{"formula": "N3TaZn2", "sg": "C2/m, No. 12", "xc": "SevenNet-0 (machine-learned potential)", "atomic volume [Å³ per atom]": 10.5}
{"formula": "ordered Cd0.6Hg0.4Te", "sg": "Imm2, No. 44", "xc": "PET-OMAD-S (machine-learned potential)", "atomic volume [Å³ per atom]": 34.4}